Simulation summary

| Formula | Space group | Case | Functional | Result |
|---|---|---|---|---|
| O₅Sr₃Ti | I4/mcm | rubidium dopant on a strontium site (10-fold site), 1-in-12 replacement | DFT-r2SCAN | lattice constant a 6.953 Å; c-axis lattice parameter 11.42 Å; doped-site bond distance d_avg, averaged over the 10 nearest neighbours 3.028 Å; atomic volume change ΔΩ/Ω0 1.428 % |
| GeSb2SeTe3 | Pm | I substituting for Se (3-fold site), 1 in 4 | r2SCAN+rVV10 | lattice constant a 7.296 Å; cell length b 4.274 Å; c-axis lattice parameter 13.99 Å; doped-site bond distance d_avg, averaged over the 3 nearest neighbours 3.037 Å; atomic volume change ΔΩ/Ω0 2.512 % |
| ordered InP₀.₅As₀.₅ | P4/mmm | selenium dopant on an arsenic site, 1-in-8 replacement | DFT-r2SCAN | lattice constant a 3.957 Å; c-axis lattice parameter 5.604 Å; doped-site bond distance d_avg, averaged over the 6 nearest neighbours 2.837 Å; atomic volume change ΔΩ/Ω0 0.547 % |
| alpha-mercury sulfide | - | palladium dopant on a mercury site, 1-in-12 replacement | r2SCAN+rVV10 | lattice constant a 4.068 Å; c-axis lattice parameter 9.526 Å; doped-site bond distance d_avg, averaged over the 2 nearest neighbours 2.356 Å; atomic volume change ΔΩ/Ω0 -3.747 % |
| wolframite-type magnesium molybdate | P2/c | gallium dopant on a molybdenum site, 1-in-4 replacement | DFT-r2SCAN | lattice constant a 4.649 Å; cell length b 5.723 Å; c-axis lattice parameter 4.937 Å; doped-site bond distance d_avg, averaged over the 4 nearest neighbours 1.945 Å; atomic volume change ΔΩ/Ω0 0.576 % |
| tantalum disilicide | P3₁12 | titanium dopant on a tantalum site, 1-in-9 replacement | DFT-r2SCAN | lattice constant a 4.774 Å; c-axis lattice parameter 6.557 Å; doped-site bond distance d_avg, averaged over the 10 nearest neighbours 2.677 Å; atomic volume change ΔΩ/Ω0 -0.330 % |
| Ge₂Ru₂Sr | I4/mmm | - | DFT-r2SCAN | lattice constant a 4.322 Å; c-axis lattice parameter 10.33 Å; density 7.489 g/cm³; average distance from each atom to its closest neighbor 2.618 Å; minimum atomic pair distance r_min 2.431 Å |
| InNb₃ | Pm3̄n | palladium dopant on an indium site, 1-in-8 replacement | DFT-r2SCAN | lattice constant a 5.290 Å; doped-site bond distance d_avg, averaged over the 12 nearest neighbours 2.922 Å; atomic volume change ΔΩ/Ω0 -0.927 % |